formula	system	functional	remark	result
amorphous SiO2 surface with an OH density of 4.1 nm⁻²	reaction O-H* + Ru(EtCp)(dmpd) → O-Ru(EtCp)* + Hdmpd (Ru(EtCp)(dmpd) = (2,4-dimethylpentadienyl)(ethylcyclopentadienyl)ruthenium) at a full inhibitor layer of acetic acid (bound by AcOH + OH* → C2H3O2* + H2O; 3.4 per nm²), less one molecule per cell,, 1.45 nm² surface unit cell, gas-phase pressure of 10 Pa	transition-state theory on rev-vdW-DF2//r²SCAN+rVV10	not checked against measurements; one patch of a glass that a learned potential made; the slab has a lower form; with estimated vibrations	log10 of the net turnover frequency in s⁻¹ at 150 °C, neglecting competing reactions -10.6; log10 of the net turnover frequency in s⁻¹ at 250 °C, neglecting competing reactions -8.8; log10 of the net turnover frequency in s⁻¹ at 350 °C, neglecting competing reactions -7.6
a-Si3N4 with an areal density of 4.3 per nm² for NH2 and 4.3 per nm² for NH	reaction N-H* + HfCp(NMe2)3 → N-Hf(C5H5)(NMe2)2* + HNMe2 (HfCp(NMe2)3 = (cyclopentadienyl)tris(dimethylamido)hafnium) at a full inhibitor layer of acetic acid (bound by AcOH + NH2* → C2H3O2* + NH3; 4.3 per nm²), 1.16 nm² surface unit cell, gas-phase pressure of 10 Pa	transition-state theory on rev-vdW-DF2//r²SCAN+rVV10	not checked against measurements; a spectator ligand has slipped on or left its metal; from a constrained structure, not a true saddle; its edge-sharing tetrahedra may be unusually reactive; one patch of a glass that a learned potential made; the slab has a lower form; with estimated vibrations	log10 of the net turnover frequency in s⁻¹ at 150 °C, neglecting competing reactions -25.1; log10 of the net turnover frequency in s⁻¹ at 250 °C, neglecting competing reactions -21.1; log10 of the net turnover frequency in s⁻¹ at 350 °C, neglecting competing reactions -18.4
amorphous HfO2 surface with an OH density of 6.7 nm⁻²	reaction O-[C3H9Si]* + Hf(NMe2)4 → O-Hf(NMe2)3* + [C3H9Si]NMe2 (Hf(NMe2)4 = tetrakis(dimethylamido)hafnium) at a full inhibitor layer of hexamethyldisilazane (bound by SiMe3(NHSiMe3) + H* → SiC3H9* + SiC3H11N; 2.5 per nm²), 1.19 nm² surface unit cell, gas-phase pressure of 10 Pa	transition-state theory on r²SCAN+rVV10	not checked against measurements; an unconfirmed saddle; one patch of a glass that a learned potential made; other bonds change too; with estimated vibrations	log10 of the net turnover frequency in s⁻¹ at 150 °C, neglecting competing reactions -20.0; log10 of the net turnover frequency in s⁻¹ at 250 °C, neglecting competing reactions -17.7; log10 of the net turnover frequency in s⁻¹ at 350 °C, neglecting competing reactions -16.1
bare Ru(0001)	reaction Ti(NMe2)4 → C8H23N4Ti* + H* (by C-H scission; Ti(NMe2)4 = tetrakis(dimethylamido)titanium) at a full inhibitor layer of (dimethylamino)trimethylsilane (bound by SiMe3(NMe2) → SiC5H14N* + ½ H2; 1.9 per nm²), less one molecule per cell,, 1.57 nm² cell, gas at 10 Pa	transition-state theory on r²SCAN+rVV10	not checked against measurements; an unconfirmed saddle; the inhibitors move aside, over an unknown barrier; with estimated vibrations	log10 of the net turnover frequency in s⁻¹ at 150 °C, neglecting competing reactions 4.2; log10 of the net turnover frequency in s⁻¹ at 250 °C, neglecting competing reactions 4.2; log10 of the net turnover frequency in s⁻¹ at 350 °C, neglecting competing reactions 4.1
amorphous Al2O3 surface with an OH density of 7.2 nm⁻²	reaction O-H* + AlMe2(OiPr) → O-AlMe(OiPr)* + CH4 (AlMe2(OiPr) = isopropoxodimethylaluminium) at a full inhibitor layer of aniline (bound by aniline + OH* → C6H6N* + H2O; 4.5 per nm²), less one molecule per cell,, 1.11 nm² surface unit cell, gas-phase pressure of 10 Pa	transition-state theory on ωB97M-V//r²SCAN+rVV10	not checked against measurements; an unconfirmed saddle; one patch of a glass that a learned potential made; other bonds change too; the slab has a lower form; with estimated vibrations	log10 of the net turnover frequency in s⁻¹ at 150 °C, neglecting competing reactions 0.2; log10 of the net turnover frequency in s⁻¹ at 250 °C, neglecting competing reactions -1.1; log10 of the net turnover frequency in s⁻¹ at 350 °C, neglecting competing reactions -2.0
clean W(110)	reaction [C4H11O3Si]* + Mo(CO)6 → [C4H11O3Si]Mo(CO)5* + CO at a full inhibitor layer of butyltrihydroxysilane (bound by Si(nBu)(OH)3 → SiC4H11O3* + ½ H2; 5.4 per nm²), less one molecule per cell,, 1.48 nm² surface unit cell, gas-phase pressure of 10 Pa	transition-state theory on optB88-vdW//r²SCAN+rVV10	not checked against measurements; from a constrained structure, not a true saddle; the reference layer relaxed to a lower form; the separated products may be too high; the top may be a constrained point on the way into the layer; with estimated vibrations	log10 of the net turnover frequency in s⁻¹ at 150 °C, neglecting competing reactions -27.9; log10 of the net turnover frequency in s⁻¹ at 250 °C, neglecting competing reactions -23.1; log10 of the net turnover frequency in s⁻¹ at 350 °C, neglecting competing reactions -19.8
bare (100) face of TiN	reaction [C4H9S]* + MoOF4 → F* + [C4H9S]MoOF3* at a full inhibitor layer of butanethiol (bound by BuSH → C4H9S* + ½ H2; 5.6 per nm²), less one molecule per cell,, 1.78 nm² surface unit cell, gas-phase pressure of 10 Pa	transition-state theory on optB88-vdW//r²SCAN+rVV10	not checked against measurements; from a constrained structure, not a true saddle; in the adsorbed product the ligand only bridges to the surface; the adsorbed precursor is ionized, so this holds only at about one per cell; the product can fall back, so it assumes a further step that takes 1 s; the rate leaves out the wait in a deeper state, so may be far too fast; the reference layer relaxed to a lower form; the top may be a constrained point on the way into the layer; with estimated vibrations	log10 of the net turnover frequency in s⁻¹ at 250 °C, neglecting competing reactions 1.3; log10 of the net turnover frequency in s⁻¹ at 400 °C, neglecting competing reactions -2.2; log10 of the net turnover frequency in s⁻¹ at 550 °C, neglecting competing reactions -4.3
clean Mo(110)	reaction MoO2Br2 → MoO2Br* + Br* at a full inhibitor layer of bis(dimethylamino)dimethylsilane (bound by SiMe2(NMe2)2 → SiC6H17N2* + ½ H2; 2.0 per nm²), 1.54 nm² surface unit cell, gas-phase pressure of 10 Pa	transition-state theory on rev-vdW-DF2//r²SCAN+rVV10	not checked against measurements; from a constrained structure, not a true saddle; the adsorbed precursor is ionized, so this holds only at about one per cell; the inhibitors move aside, over an unknown barrier; the rate leaves out the wait in a deeper state, so may be far too fast; the top may be a constrained point on the way into the layer; with estimated vibrations	log10 of the net turnover frequency in s⁻¹ at 250 °C, neglecting competing reactions 4.1; log10 of the net turnover frequency in s⁻¹ at 400 °C, neglecting competing reactions 4.0; log10 of the net turnover frequency in s⁻¹ at 550 °C, neglecting competing reactions 3.6